Computed values

TiFeCoSn (F-43m), (110) surface, 6.3 Å film by MACE-MPA-0 (machine-learned potential) => surface formation energy 1.8 J m⁻²
SnGe7SeTe7 (P1), neutral Te vacancy (site 2 of 7), 32-atom cell by HSE06 hybrid DFT (remark: doubtful: a label or description may not fit the structure that was computed) => theoretical HOMO-LUMO gap 0.000 eV
hexagonal zirconium titanium boride (ZrTiB4) (P6/mmm), (11-20) surface, 4.6 Å thin film by DFT-LDA => theoretical band gap E_g 0.0 eV
tetragonal hafnium germanide (Hf3Ge2) (P4/mbm) by HSE06 hybrid DFT => near-Fermi-level density of states (DOS, window half-width ≈ 0.4 eV) 0.492 states/eV per atom
orthorhombic sodium molybdenum oxide (Na2MoO4) (Fddd), neutral interstitial oxygen (O_i), 28 atoms/cell by HSE06 hybrid DFT => theoretical largest energy gap near the Fermi level 4.994 eV, theoretical HOMO-LUMO gap 4.994 eV; vs experiment: undoped Na2MoO4 (Fd-3m): optical gap = 4.57 eV (absorption edge from [F(R)hv]^2 plot, UV-Vis diffuse reflectance)
monoclinic titanium aluminum tantalum carbide (TiAlTa2C4) (P2/m), neutral tantalum monovacancy (V_Ta) (site 2 of 2), 32 atoms/cell by r2SCAN meta-GGA => near-Fermi-level density of states (DOS, window half-width ≈ 0.4 eV) 0.213 states/eV per atom
Ti5In2Sb (I4/mmm), (100) surface, 6.2 Å film by r2SCAN meta-GGA => near-Fermi-level density of states (DOS, window half-width ≈ 0.2 eV) 1.157 states/eV per atom
VInF3 (Pm-3m), Ti substituting for V, 1 in 6 by DFT (PBEsol) (remark: doubtful: the moment doesn't fit the electron count, so bands are partly filled on this k-mesh) => total spin magnetic moment of the cell 1.399 μB, largest local spin magnetic moment μ_spin 2.313 μB
zirconium vanadium selenide (Zr2VSe6), isolated sheet by r2SCAN meta-GGA => near-Fermi-level density of states (DOS, window half-width ≈ 0.4 eV) 0.336 states/eV per atom, degree of spin polarisation around E_F 72.50 %, largest local spin magnetic moment μ_spin 1.315 μB
hexagonal TiV2 intermetallic (P6_3/mmc) by HSE06 hybrid DFT => near-Fermi-level density of states (DOS, window half-width ≈ 0.4 eV) 1.499 states/eV per atom
monoclinic calcium titanium fluoride (CaTiF6) (C2/m), lutetium-on-calcium substitution (Lu_Ca), 1 in every 4 substituted by BEEF-vdW (remark: doubtful: it includes the strain energy of another functional's geometry) => substitution energy -0.2 eV
orthorhombic Nb9TeSe5 (Fmm2) by r²SCAN+D3(BJ) => formation energy per atom -0.7 eV per atom
tetragonal barium bismuth oxide (Ba6Bi3O2) (I4/mmm) by r2SCAN meta-GGA => lattice parameter a 5.342 Å, c-axis lattice parameter 28.55 Å
trigonal silver chromium titanium selenide (Ag2Cr2TiSe6) (P-31m) by MACE-MPA-0 (machine-learned potential) => single-crystal elastic constant C44 3.33 GPa, Poisson's ratio (Voigt–Reuss–Hill average) 0.419, aggregate compressional wave velocity V_P 3.424 km/s, transverse elastic wave velocity in the polycrystal 1.281 km/s, θ_D^el 155.8 K
cubic CaZn intermetallic (Pm-3m), (110) surface, 10.2 Å thin film by HSE06 hybrid DFT => WF 3.1 eV
monoclinic magnesium gallium arsenide (MgGaAs) (C2), (001) surface, 15.0 Å thin film by rVV10 (remark: doubtful: the cells may differ in a second way, such as a distortion that only some of them made, so their differences needn't come from the stated change) => surface formation energy 0.4 J m⁻²
(11-20)-oriented hexagonal Zr2N2Te surface (P6_3/mmc), 7.3 Å thin film by HISS => theoretical E_g^dir 1.693 eV
orthorhombic lithium manganese oxide (LiMnO4) (Cmcm), sodium-on-lithium substitution (Na_Li), 1 in every 8 substituted by r²SCAN+rVV10 => substitution energy 0.3 eV
BiSb3Te6, slab cut parallel to the (010) plane, around 8 Å in thickness, indices relative to the ordered structure's axes, outermost Te exchanged for Se by TASK => ionization potential (IP) 4.9 eV
Sc3GaAl2N6 (P-3m1), neutral Sc vacancy (site 1 of 2), 48-atom cell by r2SCAN meta-GGA (remark: doubtful: the moment doesn't fit the electron count, so bands are partly filled on this k-mesh) => total spin magnetic moment of the cell 2.492 μB, largest local spin magnetic moment μ_spin 0.313 μB
LN-type ZnSnO3 by HSE06 hybrid DFT => CBM effective mass 0.23 m_e
monoclinic HfTiSe3Te (Pm), neutral selenium monovacancy (V_Se) (site 2 of 3), 24 atoms/cell by r2SCAN meta-GGA => near-Fermi-level density of states (DOS, window half-width ≈ 0.4 eV) 0.484 states/eV per atom
tetragonal AgCu9 intermetallic (P4/mmm) by DFT (PBEsol) => lowest zone-center optical phonon frequency (negative if imaginary) 53.83 cm⁻¹
monoclinic niobium molybdenum arsenide (NbMo3As6) (Cm), neutral antisite niobium on the arsenic sublattice (Nb_As) (site 6 of 6), 30 atoms/cell by r²SCAN+D3(BJ)-ATM => near-Fermi-level density of states (DOS, window half-width ≈ 0.4 eV) 0.434 states/eV per atom
tetragonal beryllium cadmium oxide (BeCdO2) (I-42d), nitrogen-on-oxygen substitution (N_O), 12.5% N substitution by PBE0 => theoretical largest energy gap near the Fermi level 2.530 eV, theoretical HOMO-LUMO gap 2.530 eV, total spin magnetic moment of the cell 1 μB, largest local spin magnetic moment μ_spin 0.560 μB
Zn4Se3Te (Pmm2), neutral Te vacancy, 32-atom cell, from the pure elements by r²SCAN+D3(BJ) => defect formation enthalpy ΔH_f 2.1 eV
cubic molybdenum aluminum carbide (Mo3Al2C) (P4_132), mercury-on-aluminum substitution (Hg_Al), 1 in every 8 substituted by OFR2 (remark: doubtful: it includes the strain energy of another functional's geometry) => substitution energy 1.0 eV
orthorhombic Co4Ni intermetallic (Immm), (010) surface, 3.5 Å thin film by TM => theoretical band gap E_g 0.0 eV
orthorhombic LaPdIn2 intermetallic (Cmcm), (001) surface, 11.2 Å thin film by r2SCAN meta-GGA => theoretical band gap E_g 0.0 eV
A15 V3Si (Pm-3n), Mg substituting for Si, 1 in 8 by DFT (PBEsol) => near-Fermi-level density of states (DOS, window half-width ≈ 0.4 eV) 1.245 states/eV per atom
Ba5Ge2Bi (I4/mcm) by HISS => near-Fermi-level density of states (DOS, window half-width ≈ 0.4 eV) 0.339 states/eV per atom
trigonal Cu2Ag7 intermetallic (P-31m) by r2SCAN meta-GGA => average volume per atom 16 Å^3/atom